Computed values

[r2SCAN meta-GGA] RhIn2 (P4/mmm), Co substituting for Rh, 1 in 8: electronic density of states near the Fermi level (within about 0.4 eV) = 0.481 states/eV per atom
[GGA-PBEsol] K₇LiO₄ (P-43m) (remark: doubtful: the cell and its end members may not have kept one structure): excess enthalpy over a mechanical mixture of Fm-3m Li₂O and Fm-3m K₂O = 110.1 meV/atom
[GGA-PBEsol] MgRh2 (Fd-3m), In substituting for Mg, 1 in 8: electronic density of states near the Fermi level (within about 0.4 eV) = 0.997 states/eV per atom
[r2SCAN meta-GGA] Ba4CaAg (P4/mmm), (110) surface, 11.6 Å film: electron work function = 2.3 eV
[DD-RSH-CAM] TaNbO₅ (Cm): theoretical band-gap energy = 5.8 eV
[PBEsol+DMFT] TiN (titanium mononitride): largest local d moment surviving at long times in the paramagnet = 0.092 μ_B, largest instantaneous d-shell moment m_inst = 1.427 μ_B, mass enhancement factor = 1.185
[r2SCAN meta-GGA] ZnGaNO (Pca2₁), Se_N, on 1 of 8 sublattice sites: unit cell dimension a = 5.657 Å, b-axis length = 6.502 Å, c = 5.331 Å, mean distance between the dopant and its 4 nearest neighbours = 2.373 Å, relative change in mean atomic volume = 5.670 %
[HSE06 hybrid DFT] CsSrSbBr6 (P312), (11-20) surface, 3.8 Å film: E_surf = 0.2 J m-2